Calculated properties

BEEF-vdW gives MgTi2O4 (Fd-3m) a ΔHf of -2.89 eV/atom.
revTPSS predicts that BSc3N4 (Imm2) has a ΔHf of -1.19 eV/atom.